First-principles data

Crystal	Case	Theory	Remark	Result
fluorinated monoclinic HfO2(-111), with 18.3 F per nm²	surface Hf atom (bonded to 7 O and F; 5.5 Å below the adsorbate-free surface's top heavy atom) beside intact adsorbed AlEt3, coverage 0.76 per nm²	r²SCAN on r²SCAN+rVV10 geometries	the surface is metastable, as it has a lower form; partly dissociated, with a bond stretched by over 18%; a bond of the surface opens	Bader charge of Hf (ground state) 2.67 e; Bader charge of Hf (with the core hole, counting its charge) 2.82 e
diffusion of Cl along the Cu(111)–TaN(0001) coincidence boundary, with N-terminated WC-type TaN	coincidence-site match of 4:3 surface cells, θ = 30°, TaN strain -0.6%, -0.6%	RPBE	the same calculation in r2SCAN missed its lab check; an idealized interface	activation energy including any defect formation (along [-101]) 0.67 eV; activation energy including any defect formation (along [1-21]) 0.67 eV; activation energy in the easiest direction minus the bulk's -0.58 eV; activation energy in the easiest direction minus the bulk's, plus the segregation energy -1.09 eV